Task: estimate the r²SCAN+rVV10 result for AgGe4Te5 (I4/mmm).
Answer: minimum r2SCAN+vdW frequency of the Γ-point optical and cell-doubling zone-boundary phonons -86 cm-1

Task: estimate the r²SCAN+rVV10 result for Ag2GeS3 (Cmc21).
Answer: minimum r2SCAN+vdW frequency of the Γ-point optical and cell-doubling zone-boundary phonons 5 cm-1

Task: estimate the r²SCAN+rVV10 result for AgS2 (Pa-3).
Answer: minimum r2SCAN+vdW frequency of the Γ-point optical and cell-doubling zone-boundary phonons 49 cm-1